DFT results

When the Sc2Ge2Te5(010) surface (space group #8) (d_slab = 5.8 Å) is calculated with DFT (PBEsol), the calculated E_g is 1.1 eV.

We ran GFN1-xTB (tight binding) on Ga2Al4AsP5 (space group #1) and found that its volume is 22 Å^3/atom.

We ran DFT (PBEsol) on a Sc substitutional on Hf (site 2 of 2) in VZrHf2N4 (space group #160) (site fraction 1/8) (remark: doubtful: the cells may differ in a second way, such as a distortion that only some of them made, so their differences needn't come from the stated change) and found that its DOS near E_F (about ±0.4 eV) is 0.386 states/eV per atom.

We ran DFT (PBEsol) on a neutral missing Ge atom (site 1 of 2) in HfGe2SiO8 (space group #6) (48 atoms/cell) (remark: doubtful: the moment doesn't fit the electron count, so bands are partly filled on this k-mesh) and found that its cell spin magnetic moment is 2.488 Bohr magnetons and its maximum atom-resolved spin moment is 0.354 Bohr magnetons.